DFT-PBEsol predicts that Ag8CuSb3 [P3m1] (remark: without LO-TO splitting) has a highest phonon wavenumber at q = 0 (without LO–TO splitting) of 207 cm-1.

MACE-MPA-0 (machine-learned potential) predicts that K3MoS4 [I-43m] (remark: without LO-TO splitting) has a highest phonon wavenumber at q = 0 (without LO–TO splitting) of 392 cm-1.